First-principles data

a-InGaO (In:Ga = 1:5), O atom (bonded to 3 Ga; 1.84 Å from the defect) at interstitial H (charge -1; as a hydroxyl; nearest metals Ga at 2.6 Å, Ga at 2.6 Å, In at 2.8 Å, Ga at 3.1 Å and Ga at 3.1 Å)
functional: HSE06 on r²SCAN geometries
remark: such values missed their lab check; a learned potential made the glass; metals trap two of the electrons, and in HSE06 such forms are almost never as stable as charge +1
¹⁷O C_Q: 4.74 MHz

amorphous Ga-Zn oxide (Ga:Zn = 1:1), O atom (bonded to 1 Ga and 3 Zn; to 1 Ga and 2 Zn without the defect; 2.78 Å from the defect) at interstitial H (charge +1; as a hydroxyl; nearest metals Zn at 2.4 Å, Zn at 2.4 Å, Zn at 2.5 Å, Ga at 2.6 Å and Ga at 2.7 Å)
functional: LAK on r²SCAN geometries
remark: such values missed their lab check; a learned potential made the glass; includes a lasting rearrangement of the glass; the sign means little, as η is near 1
¹⁷O C_Q: -3.40 MHz

amorphous InGaZnO_x (In/Ga/Zn molar ratio 1/3/2), O atom (bonded to 1 Ga and 2 Zn at 1.81 to 1.99 Å), defect-free quenched configuration #3
functional: HSE06 on r²SCAN geometries
remark: such values missed their lab check; a learned potential made the glass
¹⁷O C_Q: 6.43 MHz

amorphous InGaZnO_x (In/Ga/Zn molar ratio 2/2/1), O atom (bonded to 2 Ga and 1 Zn at 1.84 to 1.95 Å), defect-free quenched configuration #7
functional: LAK on r²SCAN geometries
remark: such values missed their lab check; a learned potential made the glass
¹⁷O C_Q: 5.61 MHz

amorphous In-Ga-Zn oxide (In:Ga:Zn = 2:1:3), O atom (bonded to 2 In and 2 Zn; 3.24 Å from the defect) at an O vacancy (charge +2; the missing O was bonded to 2 In and 2 Zn; nearest metals Zn at 2.5 Å, Zn at 2.5 Å, In at 2.5 Å, In at 3.0 Å and Zn at 3.1 Å)
functional: HSE06 on r²SCAN geometries
remark: such values missed their lab check; a learned potential made the glass
¹⁷O C_Q: -2.33 MHz

a-InZnO (In:Zn = 1:2), O atom (bonded to 2 In and 2 Zn; 3.37 Å from the defect) at an O vacancy holding two H (charge +2; as one H on metal and a hydroxyl; the missing O was bonded to 2 In and 2 Zn; nearest metals Zn at 2.0 Å, In at 2.1 Å, In at 2.6 Å, Zn at 3.0 Å and Zn at 3.0 Å)
functional: DFT-r2SCAN
remark: such values missed their lab check; a learned potential made the glass
¹⁷O C_Q: 2.44 MHz
ηQ: 0.35

a-InGaO (In:Ga = 1:1), O atom (bonded to 1 In and 2 Ga; 3.03 Å from the defect) at an O vacancy holding one H (charge +1; as H on metal; the missing O was bonded to 3 In and 1 Ga; nearest metals Ga at 1.8 Å, In at 2.3 Å, In at 2.4 Å, Ga at 3.2 Å and In at 3.3 Å)
functional: DFT-r2SCAN
remark: such values missed their lab check; a learned potential made the glass
¹⁷O C_Q: 5.83 MHz
ηQ: 0.19

amorphous InGaZnO4 with a low mass density of 4.75 g cm⁻³, O atom (bonded to 1 In, 1 Ga and 1 Zn; 3.14 Å from the defect) at interstitial H (charge -1; as H on metal; nearest metals Zn at 1.7 Å, In at 2.2 Å, In at 2.2 Å, Ga at 2.9 Å and In at 3.3 Å)
functional: LAK on r²SCAN geometries
remark: such values missed their lab check; a learned potential made the glass; usually not the lowest form at this charge; includes a lasting rearrangement of the glass
¹⁷O C_Q: 4.07 MHz